With r²SCAN+rVV10, we obtain for initially bare tetragonal SrTiO3(001), TiO2-ended, after replacing 7.4 O per nm² by 2 F each (1.21 nm² cell) (remark: a rebuilt layer, which a real surface needn't reach; the slab may be too thin) a back bonds broken per computational cell of 16.